Calculated properties

Calculations on N2H4* → NH2NH* + H* on Mo(110) already carrying 10.7 × 10¹⁴ F adatoms/cm² (slab area 1.12 × 10⁻¹⁴ cm² per cell) with optB88-vdW//rev-vdW-DF2 (remark: not checked against measurements; the layer has a lower arrangement that the search missed) yield a reaction energy relative to isolated adsorbed species, without coadsorbate interactions of -0.62 eV. Calculations on a N vacancy defect adjacent to Mg on the Al site in wurtzite AlN (minimum-energy configuration at every charge state) with HSE06 (remark: not checked against measurements) yield a formation enthalpy change ΔH_f of the defect (q = +2, E_F = E_VBM) at -1.5% hydrostatic volumetric strain of 221 meV, a formation enthalpy change ΔH_f of the defect (q = +2, E_F = E_VBM) at +1.5% hydrostatic volumetric strain of -224 meV, a formation enthalpy change of the defect in charge state +2 with -2% equibiaxial strain in the (001) plane, Fermi energy at the valence-band edge of 145 meV, a formation enthalpy change of the defect in charge state +2 with +2% equibiaxial strain in the (001) plane, Fermi energy at the valence-band edge of -227 meV, a strain-induced shift in formation energy for the lowest-energy defect orientation, uniaxial stress along [100], -1% strain, q = +2, E_F = E_VBM of 11 meV and a strain-induced shift in formation energy for the lowest-energy defect orientation, uniaxial stress along [100], +1% strain, q = +2, E_F = E_VBM of -51 meV. Calculations on a single F-for-O substitution in an amorphous oxide with cation composition In:Ga:Zn = 1:3:2 (O site with Ga–O = 1.82 Å and Zn–O = 1.99, 2.00, 2.02 Å before defect formation, E_F = E_CBM, chemical potentials from ½F2 and ½O2) with r²SCAN (remark: a learned potential made the glass; not checked against measurements; one site in one model) yield an E_f (q = +1) of -0.88 eV and an E_f (q = -1) of 0.27 eV. With HSE06 ΔSCF on r2SCAN geometries, we obtain for interstitial O in monoclinic HfO2 (space group P21/c) (charge 0, on the O site with 3 Hf at 2.04 to 2.14 Å, atom: O with 1 O at 1.49 Å and 3 Hf at 2.18 to 2.46 Å, part of the defect) (remark: such values missed their lab check) a ΔE_B(O 1s) relative to the perfect-crystal O site average of 2.29 eV. With HSE06, we obtain for a vacancy on an O site in an W(110)/a-Al2O3/W(110) stack enriched by 6.2 O atoms per square nanometre (3-fold Al-coordinated site in a-Al2O3, 3.6 Å from the electrode's outermost plane at interface 2, 8.8×10¹³ cm⁻²) (remark: one site in one model; only metastable here; only its sign was checked against measurements) an electron Schottky barrier shift (positive if the effective work function rises) of -0.13 eV. With r2SCAN+rVV10, we obtain for OH on NH-terminated θ-TaN(0001), a complete NH layer occupying the next N sites (molecular adsorption, coverage 1.12 nm⁻²) (remark: an idealized termination; at best metastable, as a reacted form is lower in r2SCAN+rVV10; a bond of the surface opens) a Bader charge on the adsorbate (net, positive for electron loss) of -0.63 e, a Δφ upon adsorption of 0.01 eV and a modulus of the adsorbate's Hirshfeld-projected spin magnetic moment of 0.00 Bohr magnetons. With LAK + Landauer transport, we obtain for Ni substituting for Al at the asymmetric 35.4° grain boundary (1 -4 1)/(-11 -4 5) (Σ27) in CsCl-type NiAl (lowest arrangement found, 7.66 antisite atoms per nm²) (remark: the same calculation in r2SCAN missed its lab check on pure metals' clean boundaries; may depend on the cell's size) an areal resistance of 1.00 fΩ m², a mean electron reflection probability for incidence from the (1 -4 1) grain of 49.8 %, a mean electron reflection probability for incidence from the (-11 -4 5) grain of 51.1 % and a Landauer conductance per unit cross-sectional area of 0.5032 ×10¹⁵ S/m². With r2SCAN+rVV10 on rescaled r2SCAN geometries, we obtain for F at a vacancy trap on the Al sublattice of Ni3Al intermetallic (space group Pm-3m) (F coordination: 1 Al + 2 Ni, one Ni shifted from Ni site to Al site, includes vacancy creation, F source: HF (H2 evolved), reference for removed Al: pure element) (remark: not checked against measurements; run without spin, though r2SCAN would give the crystal moments) a solution energy E_sol excluding zero-point energy of 4.99 eV and a solution energy including r2SCAN zero-point energy of 4.92 eV. Calculations on Zr2Ni7 intermetallic (space group C2/m) (structure optimized with r2SCAN, axes chosen so that b > c > a) with PBEsol + Boltzmann transport with a constant mean free path (remark: the same calculation in r2SCAN missed its lab check) yield an ordinary Hall coefficient R_0 in the weak-field limit at 295 K, averaged over directions (negative for electron-like carriers) of 1.11 ×10⁻¹⁰ m³/C. With transition-state theory on HSE06-D3(BJ)//r2SCAN+rVV10, we obtain for the reaction O-H* + butanal → O-(butanal·H)* on non-crystalline SiO2 with 4.1 surface OH groups per square nanometer (1.45 nm² supercell, gas pressure 10 Pa) (remark: r2SCAN+rVV10 missed its lab check on sticking probabilities; one patch of a glass that a learned potential made; the slab has a lower form) an Arrhenius activation energy of the surface reaction starting from the adsorbed state at 250 °C of 1.29 eV, a log10 k_fwd (k_fwd in s⁻¹, adsorbed reactant) at 250 °C of 0.0, a log10 of the back-reaction rate constant in s⁻¹ at 250 °C of 5.3 and a log10 of the one-way (forward) rate per site in s⁻¹ at 250 °C, with no reverse reaction of -2.7. With r²SCAN, we obtain for a Zn atom (bonded to 4 O; 3.91 Å from the defect) at an O vacancy holding one H (charge -1; as H on metal; the missing O was bonded to 3 In and 1 Ga; nearest metals Ga at 1.6 Å, In at 2.2 Å, In at 2.4 Å, In at 2.5 Å and Ga at 3.4 Å) in amorphous In-Ga-Zn oxide (In:Ga:Zn = 2:1:2) (remark: such values missed their lab check; a learned potential made the glass; it may ionize in a larger cell; metals trap two of the electrons, and in HSE06 such forms are almost never as stable as charge +1; includes a lasting rearrangement of the glass) a nuclear quadrupole coupling constant C_Q of ⁶⁷Zn of 19.3 MHz and an EFG asymmetry parameter η of 0.82. Calculations on the reaction MoOF4 → MoOF3* + F* at a full inhibitor layer of (dimethylamino)trimethylsilane (bound by SiMe3(NMe2) + H* → SiC3H9* + C2H7N; 2.7 per nm²), less one molecule per cell, on non-crystalline Al2O3 with 7.2 surface OH groups per square nanometer (1.11 nm² of surface per supercell) with r2SCAN+rVV10 (remark: not checked against measurements; one patch of a glass that a learned potential made; the slab has a lower form) yield an E(adsorbed products) − E(separated reactants) of -1.09 eV. Calculations on a Zn atom (bonded to 4 O; 3.71 Å from the defect) at interstitial H (charge -1; as a hydroxyl; nearest metals Zn at 2.3 Å, Ga at 2.4 Å, Zn at 2.6 Å, Ga at 2.7 Å and Zn at 2.7 Å) in a-InGaZnO4 with r²SCAN (remark: such values missed their lab check; a learned potential made the glass; the structure isn't a minimum in HSE06; it may ionize in a larger cell; metals trap two of the electrons, and in HSE06 such forms are almost never as stable as charge +1; includes a lasting rearrangement of the glass) yield a nuclear quadrupole coupling constant C_Q of ⁶⁷Zn of 20.4 MHz and an EFG asymmetry parameter η of 0.84. Calculations on coordination of the C2H2N3⁻ anion to [Au(H2O)2]⁺ in water to yield neutral [Au(C2H3N3)(OH)] and release one H2O (ligand, in any protonation state: 1,2,4-triazole) with DLPNO-CCSD(T)/CBS//B3LYP-D4 plus ωB97M-V/SMD solvation with no outer waters (remark: the same calculation in ωB97M-V/SMD missed its lab check; the method's mean absolute error on like measurements is 9.5 log units) yield a binding constant expressed as log10 K at 25 °C of 22.3. Calculations on the reaction HF(g) → F(surface) + 1/2 H2(g) on TiN(100) surface carrying 8.4 adsorbed fluorine atoms per nm², with no adsorbates beforehand (periodic surface cell, 0.71 nm² in area) with RPBE//r2SCAN+rVV10 (remark: not checked against measurements) yield a coverage-averaged reaction energy, 0 → this coverage of -1.13 eV. With RPBE//rev-vdW-DF2, we obtain for CHF2(a) → CF2(a) + H(a) on the Ir(211) facet (remark: the saddle is mainly another motion than the bond's breaking) an energy barrier for the surface reaction from the adsorbed initial state of 0.19 eV. Calculations on O-site N in amorphous In-Zn mixed oxide ([In]:[Zn] = 2:1) (on O site, pre-defect bond distances 1.98 Å to Zn and 2.12/2.12/2.59 Å to In) with HSE06 (remark: a learned potential made the glass; not checked against measurements, and a related check on crystals missed; one site in one model) yield a V_O filling energy per ½N2 (charge 0 vacant, -1 occupied, ε_F at the CBM, negative if energy is released) of 0.01 eV and a V_O filling energy per ½N2 (charge +2 vacant, -1 occupied, ε_F at the CBM, negative if energy is released) of 1.61 eV. Calculations on a single Cu adatom at an Co-substituted B-type step of Cu(111), with every second edge atom replaced by Co with PBEsol (remark: the same calculation in r2SCAN+rVV10 missed its lab check on barriers; a lower route may have been missed; the added element's arrangement is assumed) yield an energy barrier for an adatom at the upper step edge to descend by exchange with a step-edge atom of 0.191 eV. Calculations on RuAl (CsCl structure) Σ3 (111)[1-10] STGB containing interstitial F (boundary loaded with 1.62 solute atoms per nm²) with r2SCAN + Landauer transport (remark: this method missed its lab check on pure metals' clean boundaries; may not be converged) yield a solute-induced increase in specific grain boundary resistance of -0.22 fΩ m², an areal resistance of 1.29 fΩ m², a mean electron reflection probability of 64.1 % and a Landauer conductance per unit cross-sectional area of 0.4988 ×10¹⁵ S/m². Calculations on Al(CH3) adsorbed on Ru(0001) (slab area 1.02 × 10⁻¹⁴ cm² per cell) with rev-vdW-DF2 (remark: at best metastable in rev-vdW-DF2; a forced packing, past saturation) yield a work function Φ at 12.8 nm⁻² of 3.64 eV, a mean atoms-in-molecules (Bader) net charge per adsorbate at 12.8 per square nanometre of 1.03 e, a work function Φ at 13.8 nm⁻² of 3.76 eV and a mean atoms-in-molecules (Bader) net charge per adsorbate at 13.8 per square nanometre of 0.89 e. Calculations on NbNiGe (space group Pnma) (r2SCAN structure, axes b < a < c) with HSE06 + Boltzmann transport with a constant mean free path (remark: not checked against measurements) yield an orbital MR (B ⊥ I, Bλ = 100 T nm, three-axis average) of 2.0 %, an orbital MR (B ⊥ I, Bλ = 1000 T nm, three-axis average) of 41 %, a three-axis-averaged longitudinal orbital magnetoresistance at Bλ = 100 T·nm of 1.2 % and a three-axis-averaged longitudinal orbital magnetoresistance at Bλ = 1000 T·nm of 21 %. With HSE06 on r2SCAN geometries, we obtain for a Ga atom (neighbours O at 1.83, 1.84 and 1.92 Å; nearest metal Ga at 3.22 Å; 1.9 Å from the defect) with the most spin in its sphere at an O vacancy (charge +1; the missing O was bonded to 3 Ga; nearest metals Ga at 1.9 Å, Ga at 2.2 Å, Ga at 2.2 Å, Ga at 3.3 Å and In at 3.3 Å) in amorphous In-Ga oxide (In:Ga = 1:1) (remark: not checked against measurements; a learned potential made the glass; it may ionize in a larger cell; this method's Ga and In couplings were 30 to 70% too small in two measured radicals; the isotropic part lacks core polarization; this form is never the stable one in HSE06) a Ga-69 isotropic HFCC of 1917 MHz, a smallest-magnitude principal component of the ⁶⁹Ga HFC tensor of 1859 MHz, a principal ⁶⁹Ga hyperfine coupling constant of intermediate magnitude of 1861 MHz and a largest-magnitude principal value of the ⁶⁹Ga hyperfine tensor of 2032 MHz. Calculations on an O vacancy near the interface of a-Al2O3 on In2O3(001) in the bixbyite (Ia-3) structure (1.1 Å into the amorphous Al2O3 from interface 2, total charge 0, reaction: the O vacancy + H2 → 2 H on its cations) with r²SCAN (remark: one path at one site in one model; an end point may not be fully relaxed; may include a change elsewhere in the stack; not checked against measurements) yield an initial-state energy on the reaction path, measured from the bare neutral site and isolated H2 of 0.67 eV and an E_FS − E(site⁰) − E(H2, gas) of -0.59 eV. With r2SCAN with HSE06 band edges, we obtain for substitutional In in c-Si (remark: this method missed its lab check) an E(0/-) - E_VBM of 0.23 eV and an E_CBM - E(0/-) of 0.91 eV. Measurements on Si (Fd-3m) find a defect level above the valence band of 0.16 eV (for In, 300 K, acceptor). Calculations on the lithium barium magnesium germanide Li2BaMg2Ge2 (space group R-3m) (geometry optimized at the r²SCAN level) with HSE06 + Boltzmann transport with a constant mean free path (remark: the same calculation in r2SCAN missed its lab check; its Fermi surface is small, so slight doping could change this greatly) yield an apparent carrier concentration from the magnitude of the mean Hall coefficient at 295 K of 0.0416 ×10²² cm⁻³ and a ratio of Hall mobility to mean free path (in nm) at 295 K of 2.02 cm²/(V s). With HISS, we obtain for a complex of a Ga vacancy and added H near the a-SiO2/a-InGaZnO4 heterointerface (2.6 Å from interface 1 on the amorphous InGaZnO4 side) (remark: one site in one model; includes a wider rearrangement of the stack; not checked against measurements) a dissociation energy for release of a free H atom, defect charge q = +1 in both initial and final states of 5.34 eV, a dissociation energy for release of a free H atom, defect charge q = -1 in both initial and final states of 4.44 eV, a dissociation energy for release of a free H atom, defect charge q = -2 in both initial and final states of 5.10 eV, a dissociation energy for release of a free H atom, E_F at midgap of a-InGaZnO4 of 4.71 eV and a binding energy of H relative to a free H atom (positive if bound), Fermi level at the CBM of amorphous InGaZnO4 of 3.40 eV. Calculations on SiBrCl2* → SiCl2* + Br* on the Si-terminated TaSi2(10-12) surface with r2SCAN+rVV10//rev-vdW-DF2 (remark: not checked against measurements) yield a reaction energy relative to isolated adsorbed species, without coadsorbate interactions of -0.41 eV. With ωB97M-V//ωB97X-D3(BJ), we obtain for the gas-phase dissociation BMeF → BMe + F (remark: not checked against measurements) a BDE at 0 K of 5.88 eV. Calculations on a rhodium adatom on the (110) face of fcc rhodium (bulk-terminated surface) with PBEsol (remark: the same calculation in r2SCAN missed its lab check) yield an activation energy for migration along [-110] of 0.59 eV, an E_act for diffusion along [-110] (formation energy + hopping barrier) of 1.21 eV, a barrier height for migration crosswise to [-110] of 0.88 eV and a diffusion activation energy E_A ⊥ [-110] (formation plus migration) of 1.50 eV. Calculations on a Ti interstitial defect in beta-Si3N4 (space group P63/m) (charge 0, spin 1, about Ci symmetry, nucleus: Si with 4 N at 1.72 to 1.76 Å, 2.8 Å from the atom with the most spin, mean of 2 alike) with DD-PBE0 on HSE06 geometries (remark: this charge is never the stable one; the isotropic part lacks core polarization) yield a Si-29 contact hyperfine constant of 3.93 MHz and an axial spin-dipolar term b of the ²⁹Si A-tensor (A∥ = a_iso + 2b) of -1.10 MHz. Calculations on a Zn atom (neighbours O at 1.81, 1.89 and 1.91 Å; nearest metal In at 2.99 Å; 3.75 Å from the defect) at an O vacancy holding one H (charge 0; as H on metal; the missing O was bonded to 3 In and 1 Zn; nearest metals Zn at 1.9 Å, In at 2.2 Å, In at 2.8 Å, In at 3.4 Å and Zn at 3.8 Å) in amorphous indium gallium zinc oxide with an atomic ratio of In:Ga:Zn = 1:1:2 with LAK on r2SCAN geometries (remark: a learned potential made the glass; this form is never the stable one in HSE06) yield a local s spin magnetization inside the PAW sphere of -0.006 electrons, a p-orbital spin population in the atom's PAW sphere of 0.001 electrons and a d-projected spin population within the atomic PAW sphere of 0.015 electrons. With optB88-vdW//rev-vdW-DF2, we obtain for the surface reaction SiH4* → SiH3* + H* on the silicon-terminated (111) face of C54-phase TiSi2 at an initial N(CH3)2 coverage of 3.7 per nm² (slab area 1.36 × 10⁻¹⁴ cm² per cell) (remark: the same calculation in rev-vdW-DF2 missed its lab check on clean surfaces' barriers; the barrier may be far too high, as the top wasn't joined to the reactant; no saddle, as the path falls straight to the products) an energy at the proposed path's maximum minus that of the non-interacting adsorbed products of 0.82 eV and an energy of the highest point on the proposed path relative to the gas-phase reactant of 0.31 eV.